- GaP in R-3m, neutral O_i, supercell size: 28 atoms: DFT-LDA maximum atomic displacement in the host lattice 0.436 Å
- TaSiAs in P4/nmm, (100) surface, 8.7 Å film: rVV10 work function Φ 4.74 eV
- delta-TiN(001) surface, 16.8 Å slab: MEAM (force field) γ_surf 1.77 J/m2
- ordered In0.5Ga0.5Se0.5Te0.5 in R3m: SevenNet-0+D3(BJ) (machine-learned potential) bulk modulus K 21 GPa
- In2Al5PAs6 in P1: GGA-PBE lattice constant a 4.115 Å, b lattice parameter 7.119 Å, lattice parameter c 12.38 Å
- ordered W0.75Mo0.25Se2 in P-6m2, neutral Se_W (site 1 of 2), supercell size: 36 atoms: GFN1-xTB (tight binding) calculated highest occupied to lowest unoccupied eigenvalue gap 0.000 eV
- TiAl3 in C2/m, Ta_Ti, 1/8 substitution: MACE-MPA-0 (machine-learned potential) substitutional energy 0.54 eV
- rock-salt CaSe in Fm-3m: DFT-LDA calculated bandgap energy 1.78 eV; vs experiment: band gap 3.85 eV (NaCl type, single crystal, 2 K, indirect, X conduction band to Γ valence band)